Simulation summary

Calculations on interstitial O near the interface of amorphous HfO2 on monolayer MoS2 (0.1 Å into the monolayer MoS2 from interface 1, bonded to 1 S at charge 0, bonded to 1 H + 1 Hf at charge -2, Fermi level at the VBM of monolayer MoS2, against O2 molecules) with r²SCAN+rVV10 (remark: one site in one model; not checked against measurements) yield a defect formation energy in charge state 0 of -0.93 eV and a defect formation energy in charge state -1 of 0.78 eV.
With B3LYP-D4/C-PCM, we obtain for the TS of Hf–O bond cleavage by OH⁻ in water, for the Hf(OH)₃–OHf(OH)₃ cluster model of HfO₂ (4 further explicit waters, etchant at 1 mol/L, hydrolysis; at this point: Hf-O breaks) an imaginary frequency magnitude of 75 cm-1.
With HSE, we obtain for a Cl–vacancy defect pair (Cl_O–V_O) in monoclinic ZrO₂ (P2₁/c) (charge +2, spin 1/2, on the O site with 3 Zr at a mean 2.09 Å and the O site with 3 Zr at a mean 2.09 Å, about C1 symmetry, nucleus: Zr with 6 O at 2.05 to 2.27 Å, with the most spin) (remark: hardly checked against measurements for such a metal; much of the isotropic part may be the PAW potential's error; the isotropic part is numerically unsure by about 3 MHz; the orbital term is left out, and may be large; the isotropic part lacks core polarization) a ⁹¹Zr Fermi contact term A_iso of -30.0 MHz.
Calculations on missing As atom near the interface of an Al₂O₃ film on In₀.₅Ga₀.₅As(110) (interface 1, upper (110) surface of In₀.₅Ga₀.₅As adjoining Al₂O₃: site 3.1 Å within In₀.₅Ga₀.₅As, bonded to 2 Ga + 2 In) with HSE (remark: one site in one model; one charge is only metastable; not converged with the cell's size; this method missed its lab check; includes rebonding) yield a vertical transition level relative to the valence band maximum of In₀.₅Ga₀.₅As, q = +2 → +1 of 0.36 eV, an ionic relaxation energy in charge state +1 after a vertical transition from charge state +2 of 0.68 eV and a ΔQ between the relaxed geometries of charge states +2 and +1 of 30.0 amu^½ Å.
With GGA-PBEsol, we obtain for diffusion of the Ti self-interstitial along the Σ13 (510)[001] symmetric tilt grain boundary in rock-salt TiN (remark: not checked against measurements) a migration barrier along [001] of 0.72 eV.
With r²SCAN, we obtain for Al_Mg-doped MgZnO₂ (Pmc2_1, 3.12% of Mg sites, 6.6×10^20 cm^-3) (ordered alloy supercell, periodic charge-neutral doping, pristine r2SCAN lattice constants, SOC not included) (remark: the same calculation in HSE06 missed its lab check) a calculated ΔEg (undoped host, same electron density, jellium background) of -0.014 eV, an increase in the absorption threshold energy on adding the same number of electrons to the undoped host in jellium of 0.747 eV, an optical effective mass m*_opt of the dopant-free host with as many extra electrons and a uniform neutralizing background of 0.438 m0 and an intraband plasma frequency of the pure host at equal electron doping with a homogeneous neutralizing background of 1.44 eV.
Calculations on 2H-WSe2 (P63/mmc) with Os on 4.17% of the W sites (6.7×10²⁰ cm⁻³) (bulk layered crystal, periodic array of neutral dopants, at the undoped r2SCAN+rVV10 lattice, site symmetry mm2, no spin-orbit coupling) with TASK on r²SCAN+rVV10 geometries (remark: not checked against measurements) yield a calculated mean energy of the lowest impurity band in the gap above the valence band edge of 0.57 eV, a calculated lower band edge of the lowest impurity band inside the band gap above the valence-band top of 0.44 eV, a calculated lowest gap impurity band, upper edge above the VBM of 0.64 eV, an electron filling of the lowest impurity band in the bandgap of 100 %, a localisation on the Os atom of the lowest in-gap impurity band of 23 % and an Os-neighbor fraction of the lowest IB in the gap of 11 %.
Calculations on Pt migration by the interstitial mechanism in Ni2Si (Pnma) (axes b < a < c) with r²SCAN (remark: not checked against measurements; the whole cell distorts, so it may depend on the cell's size) yield a migration energy along [010] of 1.42 eV, an in-plane migration barrier, (100) plane of 1.45 eV, a 3D migration barrier of 1.63 eV and a dissolution energy of Pt at the rate-limiting saddle point (reference: bulk platinum) of 4.46 eV.
Calculations on an H atom (neighbours Ga at 1.67 Å (which has 3 O), Ga at 2.16 Å (3 O); nearest O at 2.35 and 2.43 Å) at an O vacancy with one H 2.2 Å away (charge 0; as H on metal; the missing O was bonded to 3 Ga; the metals nearest to the vacant site are Ga at 1.6 Å, Ga at 1.7 Å, Ga at 2.4 Å, Ga at 3.7 Å and Ga at 3.7 Å) in amorphous indium gallium zinc oxide with an atomic ratio of In:Ga:Zn = 1:4:1 with r²SCAN (remark: a learned potential made the glass; this form is never the stable one in HSE06) yield a s-orbital spin population in the atom's PAW sphere of 0.162 electrons.
With PBEsol on rescaled r²SCAN geometries, we obtain for an unsupported Ø 0.81 nm nanowire with [100] axial orientation, made of orthorhombic IrSi (Pnma) (20 atoms/cell, cell formula Ir₁₀Si₁₀, 300 K, I ∥ wire axis) (remark: not checked against measurements; partly reconstructed from the ideal cut; gapped, so only thermal carriers conduct and the value is very unsure) a Sharvin conductance of 0.784 G₀, a Sharvin conductance per unit area of 0.120 ×10¹⁵ S/m², a ballistic conductance per area normalized to the bulk value of 0.598 and a fraction of bulk conductivity at the same constant scattering time of 0.493.
With vdW-DF2, we obtain for NF3 adsorbed on bare Al(111) (coverage 0.91 per nm², intact) (remark: the same calculation in r2SCAN+rVV10 missed its lab check; at best metastable, as a reacted form is lower in r2SCAN+rVV10) an energy of adsorption, negative when adsorption is favorable of -0.18 eV.
With DD-PBE0 on HSE06 geometries, we obtain for Rh on Ga's site in wurtzite GaN (P63mc) (charge +1, spin 1/2, about C1 symmetry, nucleus: N with 3 Ga at 1.94 to 1.99 Å and 1 Rh at 1.98 Å, 1.98 Å from the atom with the most spin) a ¹⁴N isotropic hyperfine coupling constant of 16.5 MHz, an axial part b of the ¹⁴N hyperfine interaction (A∥ = a_iso + 2b) of 7.18 MHz, an e²Qq/h (¹⁴N) of 1.49 MHz and a Voronoi spin population of the atom of 0.128 electrons.
Calculations on a La–Ti defect pair (La_Hf–Ti_Hf) in zircon-type HfSiO₄ (charge +1, spin 1, about C1 symmetry, nucleus: O with 1 Si at 1.66 Å and 2 Hf at 2.20 to 2.29 Å, 8.21 Å from the atom with the most spin) with DD-PBE0 on HSE06 geometries (remark: the sign means little, as η is near 1) yield a ¹⁷O CQ of 4.32 MHz.
Calculations on a surface N atom (bonded to H and Al, and to W of the adsorbate; 0.2 Å above the adsorbate-free surface's top heavy atom) beside intact adsorbed WF6 on AlN(10-10), with one NH2 on each top Al and one H on each top N (coverage 1.08 per nm²) with PBEsol ΔSCF on r²SCAN+rVV10 geometries (remark: its lab check passed, but had no case like this; at best metastable, as a reacted form is lower; a bond of the surface opens) yield a BE(N 1s) relative to E_vac of the surface prior to adsorption (single-line experimental calibration) of 401.39 eV and a XPS chemical shift of N 1s from the substrate component of 0.45 eV.
With r²SCAN, we obtain for a •N≡Si2Ga dangling bond with an added F, near the interface of Si₃N₄ on polar-face Al₀.₂₅Ga₀.₇₅N (amorphous Si₃N₄ on Al₀.₂₅Ga₀.₇₅N(0001) (metal polarity), interface 1, 1.1 Å into the Si₃N₄) (remark: one site in one model; the site was built around H, so may be tight; a lower structure may be missing; the passivant doesn't stay bonded at the defect; the defect moves or rebonds away from this site; not checked against measurements) a passivation energy ΔE_pass w.r.t. molecular F₂ at EF − E_VBM = Eg/2 in Al₀.₂₅Ga₀.₇₅N (< 0 if exothermic) of -0.77 eV and a passivation energy using HF, liberating 1/2 H₂, negative when exothermic, with EF at gap centre of Al₀.₂₅Ga₀.₇₅N of 2.05 eV.
With r²SCAN, we obtain for an In atom (bonded to 7 O; 2.95 Å from the defect) at interstitial H (charge -1; as H on metal; nearest metals Ga at 1.5 Å, Ga at 1.9 Å, Ga at 2.8 Å, In at 3.0 Å and Ga at 3.1 Å) in In-Ga-O in the amorphous phase (In:Ga at. ratio 1:2) (remark: such values missed their lab check, which had only other elements; a learned potential made the glass; usually not the lowest form at this charge) a C_Q(¹¹⁵In) of -88 MHz and an asymmetry parameter η of the electric field gradient tensor of 0.53.